DFT results

r²SCAN+rVV10 run on ZnO (wurtzite), Be content 8.33% of cation sites, (0001) epitaxial film, -2% biaxial strain, alloy modeled by one Zn44Be4O48 SQS finished: average Bader charge of Zn = 1.29 e, average Bader charge of Be = 1.76 e, average Bader charge of O = -1.33 e
ωB97M-V//ωB97X-D3(BJ) run on gaseous V(OiPr), name: isopropoxovanadium (remark: the triplet is spin-contaminated, so the true gap may differ much) finished: triplet–quintet electronic energy gap, E(triplet) − E(quintet) = 0.29 eV
transition-state theory on HSE06-D3(BJ)//r²SCAN+rVV10 run on otherwise H-covered Si(001) with a (2×1) reconstruction, reaction Si2H6(g) → SiH3* + SiH3* (dissociative adsorption; SiH3 goes to the Si atom and SiH3 to the Sn atom) at the two atoms of one dimer (bare Si and bare Sn), cell cross-section 2.36 nm² parallel to the surface (remark: r2SCAN+rVV10 missed its lab check on barriers; one fragment hasn't reached its own site) finished: log₁₀ of the rate of crossing the barrier from the gas, per free site, in s⁻¹, at p = 1 Torr and T = 400 °C = 3.2, log₁₀ of the rate of crossing the barrier from the gas, per free site, in s⁻¹, at p = 1 Torr and T = 600 °C = 2.9, log₁₀ of the rate of crossing the barrier from the gas, per free site, in s⁻¹, at p = 1 Torr and T = 800 °C = 2.7, log₁₀ of the rate of crossing the barrier from the gas, per free site, in s⁻¹, at p = 1 Torr and T = 1000 °C = 2.7, log10(k/s⁻¹) from the adsorbed state at 400 °C = 9.2, log10(k/s⁻¹) from the adsorbed state at 600 °C = 9.9
harmonic transition-state theory on rev-vdW-DF2 run on the reaction C2* → 2 C* on Ru(10-15) (remark: this method missed its lab check on barriers) finished: decadic logarithm of the forward rate coefficient in s⁻¹ at 200 °C = -5.7, decadic logarithm of the forward rate coefficient in s⁻¹ at 300 °C = -2.5, decadic logarithm of the forward rate coefficient in s⁻¹ at 400 °C = -0.2, log10 of the reverse reaction rate per site in s⁻¹ at unit coverages and 300 °C = -1.4
PBEsol run on Ti (P63/mmc), open step along [1-100] on the (0001) surface, unreconstructed, one layer high, from the vicinal (11-24) surface with terraces 2.9 Å wide, mean of two alternating steps, mean over the Ti atoms with 11 neighbours within 3.41 Å finished: outward relaxation perpendicular to the vicinal surface relative to the bulk-terminated position = 0.07 Å, mean bond-length relaxation (d − d_bulk)/d_bulk = -0.5 %, ε_d − E_F (occupied states only) = -1.17 eV
r2SCAN run on amorphous In-Ga-Zn-O (In:Ga:Zn = 1:4:1), 14 non-hydroxyl O atoms (those within 4 Å of the defect) at interstitial H (charge +1; as a hydroxyl; nearest metals Ga at 2.5 Å, Ga at 2.5 Å, Ga at 2.7 Å, Ga at 2.7 Å and Ga at 2.8 Å) (remark: not checked against measurements; a learned potential made the glass; without the cell's charged background, about 0.2 eV higher per unit of positive charge) finished: average O 1s XPS binding-energy shift (initial-state approximation, referenced to the same atoms without the defect) = 0.20 eV
r²SCAN-D4//ωB97X-D3(BJ) run on gas-phase RuCl4 + BH3 ligand-exchange product complex before dissociation into RuHCl3 and BH2Cl, spin multiplicity 1 (remark: not checked against measurements; a ground state's spin is unsure) finished: H − H(separated reactants) at 298 K = -131.8 kJ/mol
scalar-relativistic r²SCAN run on isolated neutral Mg–Mo diatomic system, lowest potential curve found, separated-atom asymptote set to zero (remark: not checked against measurements) finished: energy relative to the separated atoms at R = 1.1 Å = 65.70 eV, energy relative to the separated atoms at R = 1.2 Å = 43.67 eV, energy relative to the separated atoms at R = 1.3 Å = 29.19 eV, energy relative to the separated atoms at R = 1.4 Å = 19.94 eV, energy relative to the separated atoms at R = 1.5 Å = 14.07 eV, energy relative to the separated atoms at R = 1.6 Å = 10.09 eV
LDA run on tetragonal P42/nmc phase of ZrO2 with V substituting on 12.5% of the cation sublattice, charge-balanced by vacancies on 3.12% of the cation sites, no applied stress, one SQS realization with cell contents Zr27V4O64 (remark: not checked against measurements; the tetragonal cell is distorted, and is tetragonal only on average) finished: shortest axis of the pseudocubic unit cell = 5.019 Å, length of the middle pseudocubic axis = 5.021 Å, length of the longest pseudocubic cell edge = 5.180 Å
ωB97X-D3(BJ) run on gaseous BF2(NH3)⁺, singlet, cation of: amminedifluoroboron (remark: a structure keeps a stray imaginary mode) finished: net Hirshfeld charge on the B atom = 0.50 e, partial charge per F atom (Hirshfeld) = -0.07 e, Hirshfeld charge of the ammine ligand = 0.65 e
r2SCAN run on non-crystalline InGaZnO4 formed by cooling at 270 kelvin per picosecond, In atom (bonded to 6 O; 2.84 Å from the defect) at interstitial H (charge +1; as a hydroxyl; nearest metals Zn at 2.5 Å, In at 2.8 Å, In at 2.8 Å, Ga at 3.0 Å and In at 3.1 Å) (remark: not checked against measurements; a learned potential made the glass; without the cell's charged background, about 0.2 eV higher per unit of positive charge; with the core hole its sign may differ) finished: In 1s BE shift (initial state only) vs. mean In BE of the defect-free film = -0.24 eV, In 1s binding energy shift without final-state effects, relative to the same atom in the absence of the defect = 0.42 eV
r2SCAN run on amorphous In-Ga-Zn-O (In:Ga:Zn = 2:1:1), O atom (bonded to 1 In, 1 Ga and 1 Zn; 2.44 Å from the defect) at interstitial H (charge +1; as a hydroxyl; nearest metals Zn at 2.3 Å, In at 2.6 Å, In at 2.7 Å, In at 2.9 Å and In at 2.9 Å) (remark: not checked against measurements; a learned potential made the glass; without the cell's charged background, about 0.2 eV higher per unit of positive charge; with the core hole its sign may differ) finished: O 1s BE shift (initial state only) vs. mean O BE of the defect-free film = -0.09 eV, O 1s binding energy shift without final-state effects, relative to the same atom in the absence of the defect = 0.13 eV
HSE06 on r²SCAN geometries run on GaN (P63mc) with Si on 2.08% of the Ga sites (9.2×10²⁰ cm⁻³), periodic array of neutral dopants, at the undoped r2SCAN lattice, no spin-orbit coupling (remark: not checked against measurements) finished: Fermi level relative to the conduction band minimum of the undoped host at the same electron concentration with a jellium background = 1.187 eV
TASK run on an N vacancy near the interface of Si3N4 on Si(111), 3.6 Å into the amorphous Si3N4 from interface 2, at a site bonded to 3 Si (remark: one site in one model; one charge is only metastable; the glass itself may hold the carrier; the carrier is trapped on other atoms nearby; not converged with the cell's size; the same calculation in HSE06 missed its lab check) finished: ε(+3/+2) − E_VBM, Si = -0.13 eV
transition-state theory on ωB97M(2)//PBE0-D3(BJ) run on gas-phase reaction TiCp2(OiPr)2 → TiCp2H(OiPr) + Me2CO (remark: not checked against measurements) finished: log10 of the high-pressure-limit unimolecular rate constant k∞ in s⁻¹ at 200 °C = -9.3, log10 of the high-pressure-limit unimolecular rate constant k∞ in s⁻¹ at 300 °C = -5.4, log10 of the high-pressure-limit unimolecular rate constant k∞ in s⁻¹ at 400 °C = -2.7
ωB97X-D3(BJ) run on gaseous BaF⁻, singlet, anion of: barium monofluoride finished: d(Ba–F) = 2.228 Å